Calculated properties

alpha-quartz SiO$_2$ (P3$_2$21), carbon at an interstitial site, charge -2, C1 symmetry, atom: the defect's C, with 1 O and 2 Si as neighbours by PBEsol at r2SCAN's lattice -> largest wavenumber from the one-atom partial Hessian (rest of the lattice frozen) 978 cm⁻¹
Si-I, cobalt at an interstitial site complexed with carbon at a substitutional site, charge 0, C2v symmetry, atom: the defect's C, with 4 Si as neighbours by DFT-r2SCAN (remark: further local modes may be missing) -> largest wavenumber from the one-atom partial Hessian (rest of the lattice frozen) 588 cm⁻¹, Einstein wavenumber along the intermediate principal axis (all other atoms fixed) 580 cm⁻¹, Einstein wavenumber along the softest principal axis (all other atoms fixed) 549 cm⁻¹
monoclinic HfO2 (P21/c), Ti on Hf's site next to interstitial O, charge 0, at a 3-fold site of O, C1 symmetry, atom: the defect's O, with 1 O and 2 Hf as neighbours by DFT-r2SCAN -> largest wavenumber from the one-atom partial Hessian (rest of the lattice frozen) 671 cm⁻¹, Einstein wavenumber along the intermediate principal axis (all other atoms fixed) 453 cm⁻¹, Einstein wavenumber along the softest principal axis (all other atoms fixed) 288 cm⁻¹
4H-SiC (P63mc), F on C's site next to a vacancy of C, 4H polytype, charge +3, C1 symmetry, atom: the defect's F, with 2 Si as neighbours by PBEsol at r2SCAN's lattice -> largest wavenumber from the one-atom partial Hessian (rest of the lattice frozen) 281 cm⁻¹